First-principles data

When a (0 1 0)-oriented surface of LaRuSi₂ (P2₁/m, #11) (8.2 Å film) is calculated with DFT-PBEsol, the surface energy γ is 1.6 J m⁻².

We ran PET-OMat-S (machine-learned potential) on the (110) surface of V3CoNi2 (P4/mmm) (8.9 Å film) and found that its surface energy γ is 2.7 J m⁻².

When a (1 0 0)-oriented surface of CaPt₂AlSi (P4/nmm, #129) (16.5 Å film) is calculated with DFT-PBEsol, the surface energy γ is 1.2 J m⁻².

We ran SCAN+rVV10 on a (0 1 0)-oriented surface of Cs₂BaCd₂O₄ (C2/m, #12) (4.0 Å film) (remark: doubtful: it includes the strain energy of another functional's geometry) and found that its surface energy γ is 0.5 J m⁻².

When a (1 1 0)-oriented surface of Ti₅NiGa₄ (P4/mmm, #123) (5.9 Å film) is calculated with DFT-HSE06 (remark: doubtful: it includes the strain energy of another functional's geometry), the surface energy γ is 1.7 J m⁻².

We ran DFT-PBEsol on a (0 1 0)-oriented surface of La₂STe₂ (Cmc2₁, #36) (8.8 Å film) and found that its surface energy γ is 0.7 J m⁻².

We ran r2SCAN+SOC on a (1 0 0)-oriented surface of Sc₄SbTe₃ (I4/mmm, #139) (8.7 Å film) (remark: doubtful: it includes the strain energy of another functional's geometry) and found that its surface energy γ is 0.4 J m⁻².

When a (11-20)-oriented surface of Sc₂InS (R3m, #160) (5.3 Å film) is calculated with DFT-HSE06 (remark: doubtful: it includes the strain energy of another functional's geometry), the surface energy γ is 1.1 J m⁻².

When the (010) surface of BiGaSe3 (P21/m) (7.8 Å film) is calculated with DFT-r2SCAN (remark: doubtful: it includes the strain energy of another functional's geometry), the surface energy γ is 0.3 J m⁻².

When a (1 0 0)-oriented surface of Sr₂In₂O₅ (C2/m, #12) (9.6 Å film) is calculated with DFT-HSE06, the surface energy γ is 0.6 J m⁻².

When a (1 1 0)-oriented surface of NbRuCu (I4mm, #107) (4.6 Å film) is calculated with BEEF-vdW (remark: doubtful: it includes the strain energy of another functional's geometry), the surface energy γ is 2.0 J m⁻².

We ran DFT-r2SCAN on the (010) surface of IrSn4 (Ccce) (17.2 Å film) and found that its surface energy γ is 0.7 J m⁻².

We ran DFT-PBEsol on a (1 1 0)-oriented surface of LaZrPd₂ (P4/mmm, #123) (9.5 Å film) and found that its surface energy γ is 1.1 J m⁻².

We ran rigid-ion Morse (force field) on a (11-20)-oriented surface of Ca₂MgO₃ (P-3m1, #164) (8.1 Å film) and found that its surface energy γ is 1.4 J m⁻².

When a (1 0 0)-oriented surface of SrLa₄Se₅ (I4/mmm, #139) (8.5 Å film) is calculated with PET-OMAD-S (machine-learned potential), the surface energy γ is 0.7 J m⁻².

We ran AM05 on a (1 0 0)-oriented surface of ScSeS (P-1, #2) (11.2 Å film) (remark: doubtful: it includes the strain energy of another functional's geometry) and found that its surface energy γ is 0.7 J m⁻².

We ran mBEEF on the (11-20) surface of PtAg3 (R-3m) (8.4 Å film) (remark: doubtful: it includes the strain energy of another functional's geometry) and found that its surface energy γ is 1.0 J m⁻².

When a (0 0 1)-oriented surface of VOF (Pnma, #62) (10.3 Å film) is calculated with DFT-HSE06, the surface energy γ is 2.2 J m⁻².

We ran DFT-HSE06 on a (0 1 0)-oriented surface of ZrTiSi₄ (P-1, #2) (5.0 Å film) (remark: doubtful: it includes the strain energy of another functional's geometry) and found that its surface energy γ is 1.6 J m⁻².

We ran DFT-r2SCAN on a (1 0 0)-oriented surface of Au₃Cu (I4/mmm, #139) (5.9 Å film) and found that its surface energy γ is 1.2 J m⁻².

When the (100) surface of K2PtSb2 (Cmcm) (13.8 Å film) is calculated with SCAN+rVV10 (remark: doubtful: it includes the strain energy of another functional's geometry), the surface energy γ is 0.2 J m⁻².

When a (1 0 0)-oriented surface of Pt₂ZnGa₂ (P4/mbm, #127) (13.9 Å film) is calculated with vdW-DF-C09 (remark: doubtful: it includes the strain energy of another functional's geometry), the surface energy γ is 2.0 J m⁻².

When a (11-20)-oriented surface of Au₃In₃BiSb₂ (P3m1, #156) (9.3 Å film) is calculated with DFT-r2SCAN (remark: doubtful: it includes the strain energy of another functional's geometry), the surface energy γ is 0.4 J m⁻².

When the (001) surface of PbTe2 (Pnnm) (4.7 Å film) is calculated with DFT-HSE06 (remark: doubtful: it includes the strain energy of another functional's geometry), the surface energy γ is 0.1 J m⁻².